1. Sr4Sn2BiSbP4 (Fmm2), Ba on the Sr site (Ba_Sr) (next to 5 P and 1 Sn), sublattice concentration 1/8: GGA-PBE substitution energy 0.02 eV
2. ordered Mg0.5Cd0.5Sc2Al (R-3m), Li on the Mg site (Li_Mg), sublattice concentration 1/4: r2SCAN meta-GGA substitution energy 0.17 eV
3. MgS (P63mc), In on the Mg site (In_Mg) (site 1 of 2), sublattice concentration 1/16: r2SCAN+rVV10 (remark: doubtful: it includes the strain energy of another functional's geometry) substitution energy 3.17 eV
4. RuCuAl2 (P4/mmm), Cd on the Al site (Cd_Al), sublattice concentration 1/16: r2SCAN meta-GGA substitution energy 1.91 eV
5. In3Ga2AlP6 (P1), Sn on the In site (Sn_In) (site 1 of 2), sublattice concentration 1/9: GGA-PBE (remark: doubtful: it includes the strain energy of another functional's geometry) substitution energy 1.26 eV
6. WGeSi (P4/nmm), As on the Si site (As_Si), sublattice concentration 1/8: PET-OMat-S (machine-learned potential) substitution energy 0.97 eV
7. CaC2-II (C2/c), N on the C site (N_C), sublattice concentration 1/16: GGA-PBEsol substitution energy -1.79 eV
8. SrCuO2 (Cmcm), K on the Sr site (K_Sr), sublattice concentration 1/8: GGA-PBE (remark: doubtful: it includes the strain energy of another functional's geometry) substitution energy 2.69 eV
9. Mg2TiGeO6 (R3), Si on the Ge site (Si_Ge), sublattice concentration 1/4: vdW-DF (remark: doubtful: it includes the strain energy of another functional's geometry) substitution energy -3.00 eV
10. Sn2SiGe3 (P3m1), Sb on the Sn site (Sb_Sn) (next to 3 Ge and 1 Si), sublattice concentration 1/8: r2SCAN meta-GGA substitution energy 0.62 eV
11. MgSiN2 (R-3m), In substituting for Mg, 1 in 7: PET-OMat-S (machine-learned potential) substitution energy 4.91 eV
12. In2GaSbAs2 (P3m1), Cd substituting for Ga, 1 in 4: PET-MAD-S 1.6 (machine-learned potential) substitution energy 0.78 eV
13. Ga6PAs5 (P3m1), Zn on the Ga site (Zn_Ga) (site 1 of 6), sublattice concentration 1/18: DFT-LDA (remark: doubtful: it includes the strain energy of another functional's geometry) substitution energy 0.65 eV
14. rock-salt YAs (Fm-3m), P on the As site (P_As), sublattice concentration 1/16: MACE-MPA-0 (machine-learned potential) substitution energy -0.11 eV
15. Ga3Al2As5 (Cm), Si substituting for As (site 4 of 5), 1 in 15: PBE+D3(BJ) (remark: doubtful: it includes the strain energy of another functional's geometry) substitution energy 1.45 eV
16. MnB2 (P6/mmm), Mo substituting for Mn, 1 in 8: r2SCAN meta-GGA (remark: doubtful: it includes the strain energy of another functional's geometry) substitution energy 0.45 eV
17. ordered HfVGe0.5Si0.5 (P4mm), Zr on the vanadium site (Zr_V), sublattice concentration 1/8: r2SCAN meta-GGA (remark: doubtful: it includes the strain energy of another functional's geometry) substitution energy 0.61 eV
18. W2MoSi6 (C222), Re on the Mo site (Re_Mo), sublattice concentration 1/4: r2SCAN+rVV10 (remark: doubtful: it includes the strain energy of another functional's geometry) substitution energy 1.28 eV
19. KLiNb2O6 (C2), Ti substituting for Nb (site 1 of 2), 1 in 6: r2SCAN meta-GGA substitution energy 1.25 eV
20. InTe (P63/mmc), Cd on the In site (Cd_In), (0001)-oriented, in-plane biaxial strain of -1.2%, 1 of 16 sites doped: DFT-LDA (remark: doubtful: it includes the strain energy of another functional's geometry) substitution energy 0.42 eV
21. breithauptite (NiSb), Ge on the Sb site (Ge_Sb), sublattice concentration 1/16: PET-OMAD-S (machine-learned potential) substitution energy 0.12 eV
22. YRu3B2 (P6/mmm), Hf substituting for Y, 1 in 6: vdW-DF-cx (remark: doubtful: it includes the strain energy of another functional's geometry) substitution energy 0.16 eV
23. ordered AlP0.5As0.5 (P3m1), Sn on the As site (Sn_As), sublattice concentration 1/9: rSCAN (remark: doubtful: it includes the strain energy of another functional's geometry) substitution energy 2.91 eV
24. InGa3Te2Se2 (P3m1), Hg substituting for Ga (site 2 of 3), 1 in 12: PET-OMat-S+D3(BJ) (machine-learned potential) substitution energy 0.81 eV
25. Hf3Ge2 (P4/mbm), Nb on the Hf site (Nb_Hf) (4-fold site), sublattice concentration 1/18: GGA-PBE substitution energy 0.15 eV
26. Cr (Im-3m), substitutional Mo (Mo_Cr), sublattice concentration 1/32: PET-OMat-S (machine-learned potential) substitution energy 0.41 eV
27. CoNiSi4 (R-3m), Ga on the Co site (Ga_Co), sublattice concentration 1/4: MACE-MPA-0 (machine-learned potential) substitution energy 3.47 eV
28. ZrSi5N8 (I-4), vanadium on the Si site (site 1 of 2), sublattice concentration 1/10: PET-OMat-S (machine-learned potential) substitution energy 0.95 eV
29. CoSi2 (I4/mmm), Al on the Si site (Al_Si), (001)-oriented, in-plane biaxial strain of -0.8%, 1 of 16 sites doped: GGA-PBEsol substitution energy 0.39 eV
30. MoSTe (P63mc), Sb substituting for Mo, 1 in 8: MACE-MPA-0+D3(BJ) (machine-learned potential) substitution energy 3.03 eV
31. CrTiN2 (P4/mmm), Mn on the Cr site (Mn_Cr), sublattice concentration 1/8: MACE-MPA-0 (machine-learned potential) substitution energy 0.28 eV
32. Zr3CN (R-3), Hf on the Zr site (Hf_Zr), sublattice concentration 1/18: r2SCAN meta-GGA substitution energy 0.02 eV